Computed values

cubic O6 Sn1 Sr2 Ti1 in Fm-3m, #225, +2% uniaxial deformation along [110]
functional: GGA-PBE
directional harmonic mean hole mass ⟨1/m_h*⟩⁻¹: 1.117 m0

trigonal La1 O3 Sc1 in P3m1, #156
functional: revPBE
directional harmonic mean hole mass ⟨1/m_h*⟩⁻¹: 1.892 m0

SrTiO3 in Imma, -2.4% biaxial strain in the (001) plane, other dimensions held
functional: GGA-PBE
remark: doubtful
directional harmonic mean hole mass ⟨1/m_h*⟩⁻¹: 1.486 m0

hexagonal Al2 Ga1 N3 in P63mc, #186
functional: revPBE+D3(BJ)
directional harmonic mean hole mass ⟨1/m_h*⟩⁻¹: 0.784 m0

27R-SiC in R3m, +3% biaxial strain in the (0001) plane
functional: LAK
directional harmonic mean hole mass ⟨1/m_h*⟩⁻¹: 0.507 m0
lab value: unstrained SiC (6H, P63mc): hole mass = 1 m_e

tetragonal ordered Sn0.2Si0.8C in I-4m2, #119, -1.5% isotropic strain within the (100) plane
functional: GGA-PBEsol
remark: doubtful
directional harmonic mean hole mass ⟨1/m_h*⟩⁻¹: 0.544 m0

FeMg3S8 in R-3
functional: GGA-PBEsol
remark: doubtful: the gap is so narrow that the bands may be inverted
directional harmonic mean hole mass ⟨1/m_h*⟩⁻¹: 1.471 m0

rhombohedral Ge1 S1 Sn1 Te1 in R3m, #160
functional: r²SCAN
directional harmonic mean hole mass ⟨1/m_h*⟩⁻¹: 0.310 m0

orthorhombic As1 P1 Ru1 in Pmn21, #31
functional: GGA-PBEsol
remark: doubtful
directional harmonic mean hole mass ⟨1/m_h*⟩⁻¹: 0.309 m0

SiGe in Imm2
functional: GGA-PBEsol
directional harmonic mean hole mass ⟨1/m_h*⟩⁻¹: 0.149 m0

tetragonal Br2 Cl1 Cs1 Pb1 in P4/mmm, #123, -1.6% isotropic strain within the (100) plane
functional: WC
directional harmonic mean hole mass ⟨1/m_h*⟩⁻¹: 0.135 m0
strain-induced change in total energy: 4.221 meV atom⁻¹
average of the two in-plane principal stresses (tension taken as positive): -1.135 GPa

ZnSc2O4 in Fd-3m
functional: optB88-vdW
directional harmonic mean hole mass ⟨1/m_h*⟩⁻¹: 0.975 m0